Computed values

H interstitial in amorphous Ga-Sn-O (Ga:Sn = 1:1) was studied in r2SCAN (remark: a learned potential made the glass; not checked against measurements; in r2SCAN it would probably ionise first at some sites), where its σ(Ea,min) over sites for a single metal-to-metal H hop, q = -1 equals 0.57 eV.
Cl occupying the oxygen site in a-InGaZnO₄ cooled from the melt at 3 K/ps was studied in HISS (remark: a learned potential made the glass; not checked against measurements; a lower hop is often missed; one hop doesn't show how mobile it is; the sites that gave a value needn't be typical), where its SD of the lowest hop barrier over sites, Cl hopping at charge +1 equals 0.82 eV.